First-principles data

Within DFT (r2SCAN), orthorhombic Sr3Pt4Al4 (No. 63) is found to have an average partial charge on strontium by Bader partitioning of 1.39 e, an average partial charge on platinum by Bader partitioning of -2.87 e and an average partial charge on aluminum by Bader partitioning of 1.83 e.
triclinic Mn2FeRuN4 (No. 1) was studied in hybrid DFT (HSE06), where its theoretical electronic band gap equals 0.0 eV.